Calculated properties

Y4N2S3 (space group Pnnm), Cl on S's site, site 4g at 0.3 0.8 0, in the growth that favours it most / r2SCAN with HSE06 band edges (remark: further charges may be stable) / defect formation enthalpy with the Fermi energy at midgap: -0.56 eV
Fe3Al (space group P63/mmc) / r2SCAN+SOC / MCA constant: -0.79 MJ/m³ / magnetocrystalline anisotropy energy: -0.080 meV per magnetic atom; vs expt.: Fe3Al (Fe3Al-type ordered, Fm-3m): magnetic anisotropy constant = -0.019 MJ/m³ (80 K, K1, annealed, ordered)
ScTaMn4 (space group R3m) / r2SCAN+SOC / m_orb(Sc) for M ∥ c: -0.008 Bohr magnetons / m_orb(Ta) for M ∥ c: -0.019 Bohr magnetons / orbital moment of Sc for a-axis magnetisation: -0.014 Bohr magnetons / orbital moment of Ta for a-axis magnetisation: -0.036 Bohr magnetons
single-layer WSe₂ channel with a Nb₀.₈Zr₀.₂O₂.₄ dielectric / r2SCAN meta-GGA (remark: a learned potential made the glass; this method failed its lab check) / density of the dielectric: 3.976 g cm⁻³ / electronic contribution to the insulator's dielectric constant: 4.074